Simulation summary

Within PBE0-D3(BJ)/SMD//B3LYP-D4 with no outer waters, the aqueous conversion of [Cu(CN)2(H2O)2]⁻ (roughly seesaw, singlet, ligand bound by 2 C) to [Cu(CN)2(H2O)]⁻ (T-shaped, singlet, ligand bound by 2 C) (balanced by liquid water; ligand, in any protonation state: cyanide) (remark: not checked against measurements) is found to have a standard free energy change ΔG° at 25 °C of -13.6 kJ mol⁻¹.
Within HSE, interstitial H near the interface of nitrided SiO2 on 4H-SiC(11-20) (5.3 Å into the 4H-SiC from interface 2, bonded to 1 C + 1 Si at charge +1, bonded to 4 Si at charge -1, Fermi level at the VBM of 4H-SiC, against H2 molecules) (remark: one site in one model; its depth differs with its charge; not checked against measurements) is found to have a formation energy (q = -1) of 4.22 eV.
the CH3C(O)O* + O* → CH2C(O)O* + OH* step on the (111) surface of Mo was studied in rev-vdW-DF2 (remark: this method missed its lab check), where its activation barrier from reactants adsorbed at infinite separation equals 0.66 eV.
Within HSE, polar orthorhombic (Pca21) Hf0.5Zr0.5O2 with Ti on 3.12% of the cation sites (stress-free, one quasi-random Zr16Hf15TiO64 cell) (remark: not checked against measurements) is found to have a theoretical bandgap (counting any defect levels) of 4.8 eV.